orthorhombic AgGa2AsSe2 (F222, no. 22) was studied in WC, where its computed E_gap equals 0.00 eV.
A (10-10) film of Sr2CaAg6 (about 7 Å thick ({11-20} on the underlying hexagonal axes), with Cu for the outermost Ag) was studied in HSEsol, where its computed E_gap equals 0.00 eV.
Cs2NiPo2 (Immm) was studied in HSE06, where its computed E_gap equals 1.20 eV.
Within r²SCAN+SOC, the orthorhombic ZrTiPt2Si2 (010) surface (Pmc21, no. 26) (14.9 Å slab) is found to have a computed E_gap of 0.00 eV.
Within SCAN+rVV10, Ta3VIr2Co4 (Amm2) is found to have a computed E_gap of 0.00 eV.
the tetragonal YB4 (101) surface (P4/mbm, no. 127) (3.5 Å slab) was studied in HSE06, where its computed E_gap equals 0.00 eV. In the lab, bulk YB4 (tetragonal, P4/mbm) shows a band gap of 0 eV (a metal, no gap).
Within HISS, the (001) surface of Mg2CuAs2O8 (P-1) (6.2 Å film) is found to have a computed E_gap of 5.11 eV.
Within HSE06, the tetragonal ScZr4N5 (110) surface (I4/m, no. 87) (5.1 Å slab) is found to have a computed E_gap of 0.00 eV.
tetragonal Zr4CoPd (P4/mcc, no. 124) was studied in SG4, where its computed E_gap equals 0.00 eV.
Co2ZnB (P21/m) was studied in HSE06, where its computed E_gap equals 0.00 eV.
rhombohedral Mg2Zn3SSe4 (R3m, no. 160) was studied in HSE06, where its computed E_gap equals 2.63 eV.
Within HSE06, Y5AuTe4 (I4/m) is found to have a computed E_gap of 0.00 eV.
Within HSEsol, the (010) surface of K2PbSeTe (P21/m) (13.5 Å film) is found to have a computed E_gap of 1.80 eV.
the tetragonal Ga2GeTe (110) surface (I-42d, no. 122) (12.6 Å slab) was studied in LDA, where its computed E_gap equals 0.50 eV.
A sheet of In2Ga2S3Se was studied in HSE06@PBE, where its computed E_gap equals 2.67 eV.
Within HSE06, the (100) surface of BaMgPF (P4/nmm) (8.6 Å film) is found to have a computed E_gap of 2.01 eV.
Within HSE06, monoclinic Mn5BeTe6 (Cm, no. 8) (remark: not the ground state) is found to have a computed E_gap of 1.65 eV.
rhombohedral Fe4Ni (R-3m, no. 166) was studied in r2SCAN, where its computed E_gap equals 0.00 eV.
Within HSE06, trigonal RbKCd2P2 (P-3m1, no. 164) is found to have a computed E_gap of 0.98 eV.
Within HSE03, the (11-20) surface of Hf2CSe (R3m) (5.1 Å film) (remark: doubtful: the gap is so narrow that the bands may be crossed or inverted) is found to have a computed E_gap of 0.09 eV.
Within HISS, the hexagonal Hf4GaGeC2 (11-20) surface (P-6m2, no. 187) (8.2 Å slab) is found to have a computed E_gap of 0.00 eV.
Within TASK, the (11-20) surface of CdHg4Se2Te3 (R3m) (6.8 Å film) is found to have a computed E_gap of 1.43 eV.
The (11-20) surface of BeCdZnTe3 (P3m1) (6.4 Å film) was studied in HSE12, where its computed E_gap equals 2.57 eV.
A sheet of In2GaV3C3Ge3 was studied in PBEsol, where its computed E_gap equals 0.00 eV.
The (101) surface of Hg2SiTe4 (I-42m) (5.6 Å film) was studied in r²SCAN+rVV10+SOC, where its computed E_gap equals 1.69 eV.
Within LDA, the tetragonal CdHg4S2Se3 (100) surface (I-4m2, no. 119) (4.3 Å slab) is found to have a computed E_gap of 1.45 eV.
The (010) surface of GeSiN2O (Cc) (5.6 Å film) was studied in r2SCAN, where its computed E_gap equals 2.51 eV.
the cubic CaLaPdAu (110) surface (F-43m, no. 216) (12.7 Å slab) was studied in rMS-RPBEl, where its computed E_gap equals 0.00 eV.
the rhombohedral Mg4Ag3Ge (11-20) surface (R-3m, no. 166) (7.0 Å slab) was studied in r2SCAN, where its computed E_gap equals 0.00 eV.
Within HSEsol, the (001) surface of TaPd2 (I4/mmm) (16.7 Å film) is found to have a computed E_gap of 0.00 eV.
Within r2SCAN, the tetragonal La4RhPd (101) surface (P4/mcc, no. 124) (9.5 Å slab) is found to have a computed E_gap of 0.00 eV.
Within PBEsol, the (100) surface of MgTiNi (P4/nmm) (6.0 Å film) is found to have a computed E_gap of 0.00 eV.